Calculated properties

| formula | case | theory | remark | mean energy of the minority-spin Ti d level in the conduction band (above the valence band edge) [eV] | bottom of the minority-spin Ti d level in the conduction band (above the valence band edge) [eV] | top of the minority-spin Ti d level in the conduction band (above the valence band edge) [eV] | filling of the minority-spin Ti d level in the conduction band [%] | share on Ti of the minority-spin Ti d level in the conduction band [%] |
|---|---|---|---|---|---|---|---|---|
| monoclinic β polymorph of Ga2O3 (C2/m) with Ga-site Ti doping (site fraction 4.17%, dopant density 1.6×10²¹/cm³) | r2SCAN cell dimensions of the dopant-free crystal, periodic neutral dopants on 6-coordinate sites with O ligands, local point group m, spin-orbit effects excluded | LAK on r2SCAN geometries | not checked against measurements; dopant states pin the Fermi level, so the carrier count is an estimate | 5.65 | 5.21 | 6.30 | 0.0 | 73 |